With r²SCAN+rVV10, we obtain for one CO molecule in Si28B6P4O75 model of BPSG with three B and two P for every 14 Si (at one cell's bottleneck, in a ring of 5 Si, 1 B, 1 P and 7 O atoms, centred 2.03 Å from the nearest atom of the undisturbed glass, closest contact C to O 2.41 Å) (remark: not checked against measurements; the glass is a bond-switching model) a permeation barrier (highest point on the lowest-barrier path through the glass, relative to the free gas) of 0.69 eV, a diffusion activation energy ED (maximum along the most favourable pathway through the glass, measured from the most stable site) of 0.94 eV and a ΔZPE (permeation barrier) of 0.05 eV.
Calculations on one H2 molecule in porous organosilicate glass (SiCOH) with two methyl groups to three Si (modelled as Si27C18O45H54) (at one cell's bottleneck, centred 2.56 Å from the nearest atom of the undisturbed glass, closest contact H to H 2.64 Å) with r²SCAN on r²SCAN+rVV10 geometries (remark: not checked against measurements; the glass is a bond-switching model) yield a permeation barrier (highest point on the lowest-barrier path through the glass, relative to the free gas) of 0.00 eV and a diffusion activation energy ED (maximum along the most favourable pathway through the glass, measured from the most stable site) of 0.03 eV.
Calculations on one Ne atom in sp²-bonded amorphous BN (at one cell's bottleneck, in a ring of 6 B and 6 N atoms, centred 1.88 Å from the nearest atom of the undisturbed glass, closest contact Ne to B 2.17 Å) with PBE0-D3(BJ) on r²SCAN+rVV10 geometries (remark: not checked against measurements; the glass is a bond-switching model) yield a permeation barrier (highest point on the lowest-barrier path through the glass, relative to the free gas) of 3.10 eV.
With r²SCAN+rVV10, we obtain for one NO molecule in silicon oxycarbide (amorphous, 9 at% C, 0 at% H, model formula Si42C10O64) (at one cell's bottleneck, centred 2.82 Å from the nearest atom of the undisturbed glass, closest contact N to O 2.87 Å) (remark: not checked against measurements; the glass is a bond-switching model; the search can miss sites where the gas takes an electron or reacts; what the saddle joins is unconfirmed; the top is approximate, as no saddle converged) a permeation barrier (highest point on the lowest-barrier path through the glass, relative to the free gas) of -0.21 eV, a diffusion activation energy ED (maximum along the most favourable pathway through the glass, measured from the most stable site) of 0.14 eV and a ΔZPE (permeation barrier) of 0.02 eV.
With r²SCAN+rVV10, we obtain for one He atom in Si36F8O68 model of FSG (SiOF) containing 7 atom % F (remark: not checked against measurements; the glass is a bond-switching model) an activation energy for permeation, from the gas phase to the top of the easiest path through the glass (median of 5 cells) of 0.14 eV, a ZPVE-corrected permeation energy barrier (top of the easiest percolation path through the glass, free gas taken as zero, median over 5 cells) of 0.18 eV, an energy barrier for diffusion along the easiest path through the glass (highest point minus lowest-energy site, median of 5 supercells) of 0.19 eV and a median ZPE-corrected diffusion barrier over 5 cells, from the most stable site to the highest point of the easiest path through the amorphous network of 0.21 eV.
With r²SCAN on r²SCAN+rVV10 geometries, we obtain for one NH3 molecule in a-Si:H (10% H, H12Si108 cell) (at one cell's bottleneck, in a ring of 12 Si atoms, centred 2.25 Å from the nearest atom of the undisturbed glass, closest contact H to H 1.79 Å) (remark: not checked against measurements; a learned potential made the glass; bonds of the glass change; for the intact gas, which may also react with the glass; another electronic state may be lower; a lower path may be missing) a permeation barrier (highest point on the lowest-barrier path through the glass, relative to the free gas) of 2.87 eV.
Calculations on one H2 molecule in a-SiOCN containing 11 at.% H (Si40O40N18C10H14 cell) (at one cell's bottleneck, in a ring of 8 Si, 1 C, 2 N and 5 O atoms, centred 2.15 Å from the nearest atom of the undisturbed glass, closest contact H to H 2.09 Å) with r²SCAN+rVV10 (remark: not checked against measurements; the glass is a bond-switching model; the top is approximate, as no saddle converged) yield a permeation barrier (highest point on the lowest-barrier path through the glass, relative to the free gas) of 0.06 eV, a diffusion activation energy ED (maximum along the most favourable pathway through the glass, measured from the most stable site) of 0.19 eV and a ΔZPE (permeation barrier) of 0.09 eV.
With rev-vdW-DF2 on r²SCAN+rVV10 geometries, we obtain for one N2 molecule in SiO2 in the amorphous state (at one cell's bottleneck, in a ring of 7 Si and 7 O atoms, centred 2.23 Å from the nearest atom of the undisturbed glass, closest contact N to O 2.54 Å) (remark: not checked against measurements; a learned potential made the glass) a permeation barrier (highest point on the lowest-barrier path through the glass, relative to the free gas) of 0.89 eV and a diffusion activation energy ED (maximum along the most favourable pathway through the glass, measured from the most stable site) of 1.09 eV.
Calculations on one N2 molecule in Al2SiO5 in the amorphous state (at one cell's bottleneck, in a ring of 4 Al, 2 Si and 6 O atoms, centred 1.95 Å from the nearest atom of the undisturbed glass, closest contact N to O 2.46 Å) with r²SCAN on r²SCAN+rVV10 geometries (remark: not checked against measurements; a learned potential made the glass; bonds of the glass change) yield a permeation barrier (highest point on the lowest-barrier path through the glass, relative to the free gas) of 2.51 eV and a diffusion activation energy ED (maximum along the most favourable pathway through the glass, measured from the most stable site) of 2.11 eV.
With PBE0-D3(BJ) on r²SCAN+rVV10 geometries, we obtain for one H2 molecule in TiSi2O6 in the amorphous state (at one cell's bottleneck, in a ring of 3 Ti, 4 Si and 7 O atoms, centred 2.22 Å from the nearest atom of the undisturbed glass, closest contact H to O 2.05 Å) (remark: not checked against measurements; a learned potential made the glass) a permeation barrier (highest point on the lowest-barrier path through the glass, relative to the free gas) of 0.30 eV and a diffusion activation energy ED (maximum along the most favourable pathway through the glass, measured from the most stable site) of 0.48 eV.
Calculations on one H2 molecule in x = 1.5 composition of a-SiOₓ modeled by Si44O66 (at one cell's bottleneck, in a ring of 7 Si and 7 O atoms, centred 2.29 Å from the nearest atom of the undisturbed glass, closest contact H to O 2.36 Å) with rev-vdW-DF2 on r²SCAN+rVV10 geometries (remark: not checked against measurements; the glass is a bond-switching model) yield a permeation barrier (highest point on the lowest-barrier path through the glass, relative to the free gas) of 0.36 eV and a diffusion activation energy ED (maximum along the most favourable pathway through the glass, measured from the most stable site) of 0.50 eV.
With r²SCAN+rVV10, we obtain for one CO2 molecule in hydrogenated amorphous silicon-carbon alloy (a-SiC:H) with 42 at.% H (model composition Si40C44H60) (at one cell's bottleneck, centred 1.45 Å from the nearest atom of the undisturbed glass, closest contact O to H 2.07 Å) (remark: not checked against measurements; the glass is a bond-switching model; for the intact gas, which may also react with the glass; the barrier is only a lower bound for its path) a permeation barrier (highest point on the lowest-barrier path through the glass, relative to the free gas) of 1.73 eV, a diffusion activation energy ED (maximum along the most favourable pathway through the glass, measured from the most stable site) of 2.17 eV and a ΔZPE (permeation barrier) of 0.04 eV.
Calculations on one N2 molecule in a-SiCN:H with 39 at.% H (modeled as Si36N22C28H54) (at one cell's bottleneck, centred 1.94 Å from the nearest atom of the undisturbed glass, closest contact N to H 2.20 Å) with r²SCAN+rVV10 (remark: not checked against measurements; the glass is a bond-switching model; a lower path may be missing) yield a permeation barrier (highest point on the lowest-barrier path through the glass, relative to the free gas) of 0.50 eV, a diffusion activation energy ED (maximum along the most favourable pathway through the glass, measured from the most stable site) of 0.65 eV and a ΔZPE (permeation barrier) of 0.04 eV.
Calculations on one Ar atom in PSG with a cation fraction P/(P + Si) of 1/9 (model Si32P4O74) (at one cell's bottleneck, in a ring of 9 Si, 1 P and 10 O atoms, centred 2.23 Å from the nearest atom of the undisturbed glass, closest contact Ar to O 2.70 Å) with rev-vdW-DF2 on r²SCAN+rVV10 geometries (remark: not checked against measurements; the glass is a bond-switching model) yield a permeation barrier (highest point on the lowest-barrier path through the glass, relative to the free gas) of 1.20 eV and a diffusion activation energy ED (maximum along the most favourable pathway through the glass, measured from the most stable site) of 1.20 eV.
With PBE0-D3(BJ) on r²SCAN+rVV10 geometries, we obtain for one H2 molecule in amorphous SiOₓ with x = 1.75 (modelled as Si40O70) (at one cell's bottleneck, in a ring of 8 Si and 7 O atoms, centred 2.58 Å from the nearest atom of the undisturbed glass, closest contact H to O 2.63 Å) (remark: not checked against measurements; the glass is a bond-switching model) a permeation barrier (highest point on the lowest-barrier path through the glass, relative to the free gas) of 0.07 eV and a diffusion activation energy ED (maximum along the most favourable pathway through the glass, measured from the most stable site) of 0.23 eV.
Calculations on one HF molecule in a-SiO2 with OH:Si = 1:6 (Si36O75H6 cell) (at one cell's bottleneck, in a ring of 11 Si and 11 O atoms, centred 1.67 Å from the nearest atom of the undisturbed glass, closest contact H to O 1.47 Å) with r²SCAN on r²SCAN+rVV10 geometries (remark: not checked against measurements; the glass is a bond-switching model) yield a permeation barrier (highest point on the lowest-barrier path through the glass, relative to the free gas) of 0.26 eV and a diffusion activation energy ED (maximum along the most favourable pathway through the glass, measured from the most stable site) of 0.91 eV.
With rev-vdW-DF2 on r²SCAN+rVV10 geometries, we obtain for one H2 molecule in Al3O3N in the amorphous state (at one cell's bottleneck, in a ring of 5 Al, 1 N and 4 O atoms, centred 1.87 Å from the nearest atom of the undisturbed glass, closest contact H to O 2.02 Å) (remark: not checked against measurements; a learned potential made the glass; bonds of the glass change; for the intact gas, which may also react with the glass) a permeation barrier (highest point on the lowest-barrier path through the glass, relative to the free gas) of 1.70 eV and a diffusion activation energy ED (maximum along the most favourable pathway through the glass, measured from the most stable site) of 1.05 eV.
Calculations on one H2 molecule in amorphous organosilicate dielectric (SiCOH) averaging 0.33 methyl groups per silicon atom (simulated as Si30C10O55H30) (at one cell's bottleneck, in a ring of 13 Si and 13 O atoms, centred 1.55 Å from the nearest atom of the undisturbed glass, closest contact H to H 2.10 Å) with r²SCAN on r²SCAN+rVV10 geometries (remark: not checked against measurements; the glass is a bond-switching model) yield a permeation barrier (highest point on the lowest-barrier path through the glass, relative to the free gas) of 0.30 eV and a diffusion activation energy ED (maximum along the most favourable pathway through the glass, measured from the most stable site) of 0.33 eV.
Calculations on one Kr atom in ZrO2 in the amorphous state (at one cell's bottleneck, in a ring of 5 Zr and 5 O atoms, centred 1.78 Å from the nearest atom of the undisturbed glass, closest contact Kr to O 2.50 Å) with rev-vdW-DF2 on r²SCAN+rVV10 geometries (remark: not checked against measurements; a learned potential made the glass; bonds of the glass change; a lower path may be missing) yield a permeation barrier (highest point on the lowest-barrier path through the glass, relative to the free gas) of 6.44 eV and a diffusion activation energy ED (maximum along the most favourable pathway through the glass, measured from the most stable site) of 4.41 eV.
Calculations on one CH4 molecule in amorphous SiN:H containing 20 at.% hydrogen (modeled as Si44N62H26) with PBE0-D3(BJ) on r²SCAN+rVV10 geometries (remark: not checked against measurements; the glass is a bond-switching model) yield an activation energy for permeation, from the gas phase to the top of the easiest path through the glass (median of 5 cells) of 3.45 eV and an energy barrier for diffusion along the easiest path through the glass (highest point minus lowest-energy site, median of 5 supercells) of 3.18 eV.
Calculations on one HCl molecule in OSG (SiCOH) with one methyl group per Si atom (modeled as Si22C22O33H66) (at one cell's bottleneck, centred 1.96 Å from the nearest atom of the undisturbed glass, closest contact H to O 1.68 Å) with PBE0-D3(BJ) on r²SCAN+rVV10 geometries (remark: not checked against measurements; the glass is a bond-switching model; one of the path's saddles is unconfirmed, so the barrier may be too low; a lower path may be missing) yield a permeation barrier (highest point on the lowest-barrier path through the glass, relative to the free gas) of 0.04 eV and a diffusion activation energy ED (maximum along the most favourable pathway through the glass, measured from the most stable site) of 0.47 eV.
Calculations on one H2O molecule in Si4O5N2 in the amorphous state (at one cell's bottleneck, in a ring of 8 Si, 4 N and 4 O atoms, centred 1.59 Å from the nearest atom of the undisturbed glass, closest contact H to O 1.38 Å) with rev-vdW-DF2 on r²SCAN+rVV10 geometries (remark: not checked against measurements; a learned potential made the glass; for the intact gas, which may also react with the glass) yield a permeation barrier (highest point on the lowest-barrier path through the glass, relative to the free gas) of 1.13 eV and a diffusion activation energy ED (maximum along the most favourable pathway through the glass, measured from the most stable site) of 1.88 eV.
Calculations on one H2 molecule in a-SiBCN containing 8 at.% H (Si28B24N54C8H10 cell) (at one cell's bottleneck, in a ring of 3 Si, 4 B, 1 C and 6 N atoms, centred 1.54 Å from the nearest atom of the undisturbed glass, closest contact H to H 1.79 Å) with PBE0-D3(BJ) on r²SCAN+rVV10 geometries (remark: not checked against measurements; the glass is a bond-switching model; for the intact gas, which may also react with the glass) yield a permeation barrier (highest point on the lowest-barrier path through the glass, relative to the free gas) of 0.51 eV and a diffusion activation energy ED (maximum along the most favourable pathway through the glass, measured from the most stable site) of 0.69 eV.
Calculations on one He atom in AlN in the amorphous state (at one cell's bottleneck, in a ring of 5 Al and 5 N atoms, centred 1.12 Å from the nearest atom of the undisturbed glass, closest contact He to N 2.02 Å) with r²SCAN+rVV10 (remark: not checked against measurements; a learned potential made the glass; bonds of the glass change) yield a permeation barrier (highest point on the lowest-barrier path through the glass, relative to the free gas) of 2.64 eV, a diffusion activation energy ED (maximum along the most favourable pathway through the glass, measured from the most stable site) of 2.25 eV and a ΔZPE (permeation barrier) of 0.07 eV.
With r²SCAN on r²SCAN+rVV10 geometries, we obtain for one Ar atom in Si3N4 in the amorphous state (at one cell's bottleneck, centred 1.92 Å from the nearest atom of the undisturbed glass, closest contact Ar to N 2.36 Å) (remark: not checked against measurements; a learned potential made the glass; bonds of the glass change; the gas only turns or shifts at the saddle; counted from a lower form of the glass; a lower path may be missing) a permeation barrier (highest point on the lowest-barrier path through the glass, relative to the free gas) of 8.65 eV and a diffusion activation energy ED (maximum along the most favourable pathway through the glass, measured from the most stable site) of 6.93 eV.
With r²SCAN on r²SCAN+rVV10 geometries, we obtain for one H2 molecule in organosilicate glass (SiCOH) with CH2 as a quarter of its bridges (modelled as Si32C16O48H32) (at one cell's bottleneck, in a ring of 8 Si, 2 C and 6 O atoms, centred 1.54 Å from the nearest atom of the undisturbed glass, closest contact H to H 2.17 Å) (remark: not checked against measurements; the glass is a bond-switching model; the top is approximate, as no saddle converged) a permeation barrier (highest point on the lowest-barrier path through the glass, relative to the free gas) of 0.33 eV and a diffusion activation energy ED (maximum along the most favourable pathway through the glass, measured from the most stable site) of 0.37 eV.
With r²SCAN+rVV10, we obtain for one He atom in Ta2O5 in the amorphous state (at one cell's bottleneck, in a ring of 7 Ta and 7 O atoms, centred 1.73 Å from the nearest atom of the undisturbed glass, closest contact He to O 2.09 Å) (remark: not checked against measurements; a learned potential made the glass) a permeation barrier (highest point on the lowest-barrier path through the glass, relative to the free gas) of 0.81 eV, a diffusion activation energy ED (maximum along the most favourable pathway through the glass, measured from the most stable site) of 0.83 eV and a ΔZPE (permeation barrier) of 0.06 eV.
Calculations on one H2 molecule in amorphous Si2N2O (at one cell's bottleneck, in a ring of 5 Si, 3 N and 2 O atoms, centred 1.5 Å from the nearest atom of the undisturbed glass, closest contact H to O 1.89 Å) with r²SCAN+rVV10 (remark: not checked against measurements; a learned potential made the glass) yield a permeation barrier (highest point on the lowest-barrier path through the glass, relative to the free gas) of 1.93 eV, a diffusion activation energy ED (maximum along the most favourable pathway through the glass, measured from the most stable site) of 2.00 eV and a ΔZPE (permeation barrier) of 0.21 eV.
Calculations on one He atom in ZrSiO4 in the amorphous state (at one cell's bottleneck, in a ring of 2 Zr, 4 Si and 6 O atoms, centred 1.8 Å from the nearest atom of the undisturbed glass, closest contact He to O 2.10 Å) with rev-vdW-DF2 on r²SCAN+rVV10 geometries (remark: the same calculation in r2SCAN+rVV10 missed its lab check on average over such films; a learned potential made the glass) yield a permeation barrier (highest point on the lowest-barrier path through the glass, relative to the free gas) of 1.07 eV and a diffusion activation energy ED (maximum along the most favourable pathway through the glass, measured from the most stable site) of 1.01 eV.
Calculations on one H2 molecule in Ga2O3 in the amorphous state (at one cell's bottleneck, in a ring of 5 Ga and 5 O atoms, centred 1.68 Å from the nearest atom of the undisturbed glass, closest contact H to O 1.93 Å) with r²SCAN on r²SCAN+rVV10 geometries (remark: not checked against measurements; a learned potential made the glass; bonds of the glass change; for the intact gas, which may also react with the glass) yield a permeation barrier (highest point on the lowest-barrier path through the glass, relative to the free gas) of 2.22 eV and a diffusion activation energy ED (maximum along the most favourable pathway through the glass, measured from the most stable site) of 2.03 eV.